Calculated properties

| crystal | symmetry | case | functional | result |
|---|---|---|---|---|
| Mo$_2$V$_9$ | C2/m, no. 12 | - | LDA | N(E) within ~0.4 eV of E$_F$ 1.362 states/eV per atom |
| Al$_3$Pd$_5$ | Pbam, no. 55 | point defect Sn$_\text{Pd}$ (next to 6 Al and 7 Pd), site fraction 1/20 | r2SCAN+SOC | N(E) within ~0.4 eV of E$_F$ 0.326 states/eV per atom |
| FeMn$_5$Ge$_3$ | P6$_3$/mcm, no. 193 | neutral point defect V$_\text{Fe}$, calculated in a cell of 36 atoms | r²SCAN | N(E) within ~0.4 eV of E$_F$ 0.555 states/eV per atom; near-E$_F$ spin polarization -40.46 %; total spin magnetic moment of the cell 74.09 Bohr magnetons; largest atomic spin magnetic moment 3.557 Bohr magnetons |
| SnRh$_6$Hf | P4/mmm, no. 123 | - | BEEF-vdW | N(E) within ~0.4 eV of E$_F$ 0.937 states/eV per atom |